Computed values

We ran hybrid DFT (HSE06) on a neutral S interstitial in Sn4Ge2S3Te3 (Pm) (24-atom cell, from the pure elements) (remark: doubtful: it includes the strain energy of another functional's geometry) and found that its defect formation energy is 0.63 eV.
When neutral Al<sub>Ga</sub> (site 3 of 3) in GaAlPSb (No. 156) (48-atom simulation cell, with respect to the elemental phases) is calculated with DFT (LDA) (remark: doubtful: it includes the strain energy of another functional's geometry), the defect formation energy is -0.12 eV.